When a nanosheet of Cd2PbBr6 is calculated with DFT (r2SCAN) (remark: doubtful: the cell and its end members may not have kept one structure), the enthalpy of mixing from the two-dimensional end members PbBr2 and CdBr2 of the same structure type is 8.517 meV/atom.